DFT results

Compound; Space group; Theory; Result
La2SiTe; P63/mmc; r2SCAN+rVV10; "absorptive part of the interband relative permittivity at 0.5 eV 12; absorptive part of the interband relative permittivity at 0.75 eV 10; absorptive part of the interband relative permittivity at 1 eV 11; absorptive part of the interband relative permittivity at 1.25 eV 9.6; absorptive part of the interband relative permittivity at 1.5 eV 12; absorptive part of the interband relative permittivity at 2 eV 7.0"
MgNiIn5; P4/mmm; r²SCAN; "absorptive part of the interband relative permittivity at 3 eV 12; absorptive part of the interband relative permittivity at 5 eV 2.5"
Ta4Co3; P6/mmm; r²SCAN; "absorptive part of the interband relative permittivity at 3 eV 23; absorptive part of the interband relative permittivity at 5 eV 8.6"
Pd6Cu5P; Immm; r²SCAN; "absorptive part of the interband relative permittivity at 0.5 eV 64; absorptive part of the interband relative permittivity at 0.75 eV 47; absorptive part of the interband relative permittivity at 1 eV 38; absorptive part of the interband relative permittivity at 1.25 eV 30; absorptive part of the interband relative permittivity at 1.5 eV 28; absorptive part of the interband relative permittivity at 2 eV 17"